r²SCAN+rVV10 gives the band of the Si-O stretch of O bonded to Hf and Si (mixed with the Hf-O stretch of O bonded to Hf and Si; one mode per cell) at the reacting site before the step O-HfI3* + NH3 → O-HfI2(NH2)* + HI (earlier: HfI4 binds at O-H and loses I as HI) on α-cristobalite SiO2(101) with 4.9 single silanols per nm² (1.6 nm² cell) an avg. bond length (stretching bonds) of 1.622 Å, an axial component of the bond's Cartesian interatomic force constant of 22.3 eV/Å² and a contribution of the assigned motion to the band of 51 %.